Computed values

compound & symmetry & case & experiment & functional & remark & result \\
\hline
In5N2P2As & I-4m2, No. 119 & - & - & PBEsol & - & ΔHf 0.02 eV/atom \\
ZnO & F-43m & - & band gap = 3.27 eV (zinc blende) & HSE06 & - & calculated bandgap 2.37 eV \\
Cs2Pb2Cl3IBr2 & Pmm2, No. 25 & +1% biaxial strain in the (001) plane & - & PBEsol & - & longest center-to-vertex distance in the Pb coordination polyhedron 3.099 Å; lattice strain Δd/d0 of the (001) planes -0.384 % \\
Mg3ZnSe4 & Cmmm, No. 65 & - & - & SevenNet-0 (machine-learned potential) & - & lowest q = 0 optical phonon frequency ν_opt (minus sign if imaginary) 57.76 cm⁻¹ \\
Ba4Ta2O9 & P63/m & +2.4% biaxial strain in the (0001) plane & - & PBEsol & without LO-TO splitting & top zone-centre optical mode 771 cm⁻¹ \\
K3LiO2 & Pn-3m, No. 224 & at 4 GPa & - & r2SCAN & - & a-axis lattice constant 5.953 Å; crystal density 2.460 g/cm³; mean NN distance 2.578 Å \\
Ga6PAs2Sb3 & Pm, No. 6 & - & - & PET-OMat-S (machine-learned potential) & - & lowest q = 0 optical phonon frequency ν_opt (minus sign if imaginary) 40.82 cm⁻¹ \\
Sr4MgZr3O10 & I-4m2, No. 119 & - & - & CHGNet 0.3.0 (machine-learned potential) & - & lowest q = 0 optical phonon frequency ν_opt (minus sign if imaginary) -102.5 cm⁻¹ \\
TaNbC & P3m1, No. 156 & +1.5% biaxial strain in the (0001) plane, other dimensions held & - & LDA & - & DOS within ~0.2 eV of EF 0.340 states/eV per atom; strain energy 12.42 meV atom⁻¹; average of the two in-plane principal stresses (tension taken as positive) 9.246 GPa \\
LaBiAl2O6 & I-42m, No. 121 & -1.5% uniaxial strain along [001] & - & PBEsol & - & strain energy 2.035 meV atom⁻¹; uniaxial normal stress (compression negative) -3.880 GPa \\
CoPdBiAs & Pmm2, No. 25 & - & - & revTPSS & - & DOS within ~0.2 eV of EF 0.739 states/eV per atom \\
Al2SeS & - & sheet & - & PET-OMAD-S (machine-learned potential) & - & average in-plane Young's modulus of the sheet 72.29 N/m \\
ZnSnO3 & R32, No. 155 & -1.2% biaxial strain in the (0001) plane & - & SevenNet-l3i5 (machine-learned potential) & - & strain energy 3.124 meV atom⁻¹; average of the two in-plane principal stresses (tension taken as positive) -3.600 GPa \\
CaLa2S4 & I-42d, No. 122 & - & CaLa2S4 (Th3P4 type, I-43d): band gap = 2.7 eV (powder) & HSE06 & - & calculated Eg (direct) 3.115 eV \\
simple cubic Ge & Pm-3m, No. 221 & - & - & PBE+SOC & - & DOS within ~0.4 eV of EF 0.482 states/eV per atom \\
GaAl7As8 & P-4m2, No. 115 & +1% biaxial strain in the (001) plane & - & PBE & - & V/N 23.9 Å3/atom \\
WN & P63mc & - & - & r2SCAN & - & DOS within ~0.2 eV of EF 0.654 states/eV per atom \\
AlScTa2O8 & P2, No. 3 & at 8 GPa & - & LDA & - & V/N 10.1 Å3/atom \\
Ge2ZrSnO6 & Fm-3m, No. 225 & - & - & PBEsol & - & V/N 13.3 Å3/atom \\
TiSiO4 & Cmmm, No. 65 & +1.6% biaxial strain in the (010) plane, other dimensions held & - & GW (G0W0 from PBE) & - & calculated bandgap 2.74 eV \\
Si5GeN8 & Pm, No. 6 & - & - & PBEsol & doubtful: it includes the strain energy of another functional's geometry & ΔHf -1.08 eV/atom \\
KBiS2 & R-3m & - & - & PBE & - & static εr 43.0 \\
Cd5MnS5Se & P3m1, No. 156 & at 0.5 GPa & - & PBE & doubtful: the gap is so narrow that the bands may be inverted & me* 0.09 mₑ \\
Ga2InAlP4 & P3m1, No. 156 & P3m1 order with 20% unlike pairs & - & LDA & doubtful: it includes the strain energy of another functional's geometry & configurational energy relative to the ordered P3m1 structure containing 40% unlike pairs -1.451 meV atom⁻¹ \\
zinc-blende InP & F-43m & +1% biaxial strain in the (001) plane & unstrained InP (zincblende, F-43m): band gap = 1.34 eV (300 K, direct) & GW (G0W0 from PBEsol) & - & calculated bandgap 1.05 eV \\
CsBrF & I4/mmm, No. 139 & +1.5% biaxial strain in the (001) plane & - & PBEsol & - & V/N 30.6 Å3/atom \\
Fe4CoNi3 & I4/mmm, No. 139 & - & - & PW91 & - & total magnetic moment per atom 1.63 μB per atom \\
In3Ga2As2Sb3 & R3m, No. 160 & - & - & PBE+D3 & - & ΔHf -0.14 eV/atom \\
MgInAlO4 & R3m, No. 160 & at 4.5 GPa & - & r2SCAN & - & calculated Eg (direct) 3.695 eV \\
CuAu-ordered Ga2SbAs & P-4m2 & -0.8% biaxial strain in the (100) plane & - & PET-OMat-S (machine-learned potential) & - & lowest q = 0 optical phonon frequency ν_opt (minus sign if imaginary) 64.36 cm⁻¹ \\
In5GaSe6 & - & nanosheet, +2.4% biaxial strain in its plane & - & HSE06@PBE & - & calculated Eg (direct) 1.749 eV \\
ZrTiTa2Si2 & Amm2 & - & - & SCAN & - & calculated bandgap 0.00 eV \\